Calculated properties

According to LAK on r2SCAN geometries, an O atom (neighbours Zn at 1.89 Å (which has 3 O), Zn at 1.98 Å (4 O), Zn at 2.13 Å (4 O), Zn at 2.15 Å (4 O); 1.61 Å from the defect) at an O vacancy (charge +2; the missing O was bonded to 4 Zn; nearest metals Zn at 1.9 Å, Zn at 1.9 Å, Zn at 2.1 Å, Zn at 2.3 Å and Zn at 3.4 Å) in a-In-Zn-O (cation ratio In:Zn = 1:5) (remark: such values missed their lab check; a learned potential made the glass; includes a lasting rearrangement of the glass) has a quadrupole coupling C_Q of ¹⁷O of -2.54 MHz and a field-gradient asymmetry η of 0.18. At the r2SCAN level, V substituting for Zr in amorphous Ru50Zr50 (mean of the per-site values) (remark: this method missed its lab check; a learned potential made the glass; only 1 site gave a value; sites were chosen for an easy hop of the host's atom) shows an activation energy of the vacancy hop relative to Zr's own (barrier difference less binding) of 0.36 eV. According to r2SCAN, the Sr_Hf-C_O associate in monoclinic hafnium(IV) oxide (charge +2, on the O site with 3 Hf at 2.04 to 2.14 Å, atom: Sr with 7 O at 2.27 to 3.00 Å, part of the defect) has a Bader charge of Sr (ground state) of 1.60 e. According to rev-vdW-DF2, the reaction Pt(CH3)(Cp)* → Pt(Cp)* + CH3* on Pt(111) (remark: this method missed its lab check; an adsorbate's ring lies on the surface, and has nearly left its metal) has an activation barrier from the adsorbed reactant of 0.59 eV. At the ωB97X-D3(BJ) level, the transition state of the gas-phase protolysis RhCp(CO)2 + PH3 → Rh(PH2)(CO)2 + CpH (along the singlet reaction coordinate) shows a magnitude of the imaginary frequency of 1126 cm-1, a C-P distance (additional bond between the two reactants) of 2.83 Å, a C-P Mayer bond order (additional bond between the two reactants) of 0.13 and a total Hirshfeld charge on the first reactant's atoms of -0.04 e. According to HSE06 (partly with r2SCAN force constants) + T-matrix and Boltzmann transport, the point defect Er_Zn in IGZO (space group R3m, No. 160) (modeled as ordered, q = +1 defects at 1E20/cm³, no phonon scattering by electrons or holes) (remark: the same calculation in r2SCAN missed its lab check on dopants that give free carriers; the defect's scattering is probably a little low; the real, disordered material conducts heat much less well) has a lattice thermal conductivity at 300 K (along c) of 13.9 W/(m K). At the r2SCAN + transition-state theory with a kT/h prefactor level, a Si dangling bond (backed by three Si, a centre of the Pb family) near the interface of SiO2 on Si(001) (0.9 Å into the Si from interface 1, total charge 0, reaction: Si-F + H2O → Si-OH + HF) (remark: one path at one site in one model; the products have a lower arrangement; not checked against measurements) shows a log10 of the zero-point-corrected reverse rate per second (at 125 °C) of 3.5 and a log10 of the zero-point-corrected reverse rate per second (at 400 °C) of 7.6. At the r2SCAN with HSE06 band edges level, the point defect Cu_In in ordered In0.25Al0.75P (space group P-43m, No. 215) (ordered alloy) (remark: such peaks were too low in GaN; this method missed its lab check on levels) shows an emission peak if radiative (hole capture at charge -2) of 1.16 eV. At the RPBE//r2SCAN+rVV10 level, the reaction AlCl3* → Al vacancy + AlCl3(g) at a top Al atom (originally bonded to 6 F) on α-AlF3(01-12) at its sixfold site (1.92 nm² cell) (remark: not checked against measurements; a state may be metastable) shows a desorption energy of the etch product of 1.31 eV. At the rev-vdW-DF2 level, SiH3SiH2SiH2/IrSi(011) (b < a < c setting, Si-terminated) with 5.1 F/nm² preadsorbed (slab cell with a surface area of 1.57 nm²) (remark: this method missed its lab check on clean surfaces; an adsorbate has partly split; an adsorbed state may be short-lived) shows a change in adsorption energy from the clean surface (positive if weaker) of 0.61 eV. According to r2SCAN+rVV10, an anatase cell of 16 TiO2 units with 1 Mg and 1 W occupying Ti positions (lowest-energy configuration found, zero stress, space group Pmm2) (remark: not checked against measurements) has a largest displacement of O from its ideal site of 0.12 Å. At the ωB97X-D3(BJ) level, the product complex of the gas-phase silylation Ru(CH2CHCH2)2(cod) + Si2H6 → Ru(CH2CHCH2)(SiH3)(cod) + SiH3CH2CHCH2 (singlet; cod: 1,5-cyclooctadiene) shows a Ru-C distance (bond that the reaction breaks) of 2.19 Å, a Ru-C Mayer bond order (bond that the reaction breaks) of 1.12, a Si-Si distance (bond that the reaction breaks) of 4.77 Å, a Si-Si Mayer bond order (bond that the reaction breaks) of 0.00, a Ru-Si distance (bond that the reaction forms) of 2.42 Å and a Ru-Si Mayer bond order (bond that the reaction forms) of 0.79. According to rev-vdW-DF2, the band of the rock of CH3 bonded to Al and Ru (the higher in wavenumber of 2 such; one mode per cell) at the reacting site after the step AlMe3 → AlMe2* + Me* on Ru(0001), with a quarter layer of O in hcp hollows (2×2) (1.0 nm² per periodic cell) (remark: such values missed their lab check in r2SCAN+rVV10; the product may have lower forms) has a harmonic wavenumber of 599 cm-1. According to r2SCAN molecular dynamics, the recoil ejection of Al from the surface of clean (0001) face of α-Al2O3 (kicked atom Al, the highest in the slab, with 3 Al-O bonds to the surface, launched at 50° to the outward surface normal, azimuth random among open directions, cell area 1.37 nm², 0 K) (remark: not checked against measurements) has an outward kinetic energy left to the Al once it has escaped (estimated after a recoil of 24.06 eV) of 0.42 eV and an outward kinetic energy left to the Al once it has escaped (estimated after a recoil of 31.75 eV) of 4.91 eV. At the binary-encounter-Bethe (BEB) theory on G0W0 levels//ωB97X-D3(BJ) level, gaseous HfCl3Br (name: bromotrichlorohafnium) (remark: not checked against measurements) shows a peak total electron-impact ionization cross section of 17.9 Å² and an electron energy at the peak of the ionization cross section of 68 eV. At the r2SCAN level, an O atom (bonded to 3 Ga; 2.90 Å from the defect) at an O vacancy with one H 2.2 Å away (charge -1; as H on metal; the missing O was bonded to 3 Ga; the metals nearest to the vacant site are Ga at 1.5 Å, Ga at 1.6 Å, Ga at 2.2 Å, In at 3.2 Å and Ga at 3.4 Å) in a-In-Ga-O (cation ratio In:Ga = 1:5) (remark: not checked against measurements; a learned potential made the glass; metals trap two of the electrons, and in HSE06 such forms are almost never as stable as charge +1; without the cell's charged background, about 0.2 eV higher per unit of positive charge; with the core hole its sign may differ) shows an initial-state O 1s binding-energy shift (relative to its element's mean in the defect-free film) of 0.75 eV and an initial-state O 1s binding-energy shift (relative to the same atom without the defect) of 0.00 eV. According to rev-vdW-DF2, an ordered monolayer of the phosphonic acid C4H11O3P (R-PO(OH)2 → RPO3H* + H*, R = butyl, H* on a surface anion) on bare (110)-oriented RuO2 surface (coverage 5.1 molecules nm⁻², 2 per surface cell) (remark: this kind of calculation missed its lab check; r2SCAN+rVV10's magnetism here may be an artefact; such tilts were far too large; not every molecule is bonded to the surface; a proton has passed between the heads, so the equation gives their average form; without spin, though the layer may be magnetic) has a mean tilt of the tails from the surface normal of 23.5 degrees. According to one-shot HSE06 on r2SCAN+rVV10 orbitals and geometries, a freestanding (001)-oriented monoclinic ZrO2 (P21/c) thin film with a thickness of 6 cation layers (2×1 lateral cell (54 Å²), no adsorbates, 1 substitutional La at Zr sites and 1 H_i, dopants in cation layer 1 from the surface) (remark: the same calculation in r2SCAN+rVV10 missed its lab check) has a segregation energy from the film's middle (negative if favorable) of -2.164 eV per La. At the RPBE//rev-vdW-DF2 level, the reaction 5/2 Zr(N(CH3)2)4(g) + 2 AlCl3(g) → ZrAl2(s) + 3/2 ZrCl4(g) + 10 CH3NCH2(g) + 5 H2(g) (remark: this method missed its lab check, putting depositions too far uphill) shows an electronic reaction energy of 10.05 eV, a reaction free energy with each gas at 1 bar (200 °C) of 0.50 eV, a reaction free energy with each gas at 1 bar (300 °C) of -1.15 eV and a reaction free energy with each gas at 1 bar (400 °C) of -2.81 eV. According to r2SCAN ΔSCF on r2SCAN+rVV10 geometries, a surface Ti atom (bonded to H and 7 Si, and to B of the adsorbate; level with the adsorbate-free surface's top heavy atom) beside intact adsorbed BH3 on clean C54-TiSi2(001) slab (θ = 0.64 nm⁻²) (remark: its lab check passed, but had no case like this; the thin slab distorts; the surface is metastable, as it has a lower form; its calibration, in a metal, may not carry over; a bond of the surface opens) has a core-level Ti 2p3/2 binding energy (from the Fermi level, calibrated to one measured line) of 453.89 eV. According to harmonic transition-state theory on r2SCAN+rVV10//rev-vdW-DF2, the splitting of an adsorbed O2 molecule into 2 O adatoms on O-precovered Rh(211), initial O coverage 7.5 nm⁻² (slab cell with a surface area of 1.07 nm²) (remark: the same calculation in rev-vdW-DF2 missed its lab check on clean surfaces' barriers; the layer rearranges into a higher form than its reference, and a lower one may exist; no saddle, as the path falls straight to the products; the slab's lower magnetic state isn't used) has a log10 of the backward rate constant in s⁻¹ (300 °C, per site at unit coverages) of -0.3. According to PBEsol ΔSCF on r2SCAN geometries, the C_N-Be_Al associate in aluminium nitride (charge 0, atom: Be with 3 N at 1.72 Å, part of the defect) (remark: such values missed their lab check, which had only other elements) has a core-level Be 1s binding-energy shift (relative to Be on Al's site at charge -1) of 0.87 eV. At the rev-vdW-DF2 level, OH on the (100) surface of iridium (remark: this method missed its lab check) shows a formation energy (against H2O(g) and H2(g)) of -0.36 eV. According to r2SCAN + one-dimensional multiphonon theory with HSE06 coupling, the point defect Ir_Ti in rutile titanium(IV) oxide (space group P42/mnm, No. 136) (μ_tot(q = +2) = 3 μB, μ_tot(q = +1) = 2 μB) (remark: depends on the cell's size; the host also self-traps holes; other routes probably dominate; such values missed their lab check badly, and real capture can be far faster) has a direct multiphonon capture cross-section at 300 K (hole capture at charge +1) of 2.5e-19 cm².